Computed values

r2SCAN predicts that Ti5Ru7 (P-3m1) has a D(E) averaged from about 0.4 eV below to about 0.4 eV above EF of 1.025 states/eV per atom.